DFT results

r²SCAN gives cleavage fracture on a (001) plane decorated with S_Si substitutional defects in molybdenum disilicide [#139] (C11b structure, 2.44 S per nm² or 1 per 4 primitive cells of the plane, neutral cell, cut between atomic planes 1.33 Å apart, with Si outermost on both sides, with S on the relaxed surface after cleaving) a Bader charge on S of -0.76 e, a minimum S-Mo distance of 2.553 angstrom and a height of sulfur relative to the outermost substrate atom of 0.02 angstrom.
r²SCAN predicts that S migration by the interstitial mechanism in RhSi [Pnma] (on the way S takes a site of Si and pushes that atom out, at the highest saddle for diffusion in three dimensions, S next to 5 Rh and 3 Si) has a Bader charge on S of -0.85 e and a volume of the S atom's Bader basin of 13.2 Å3.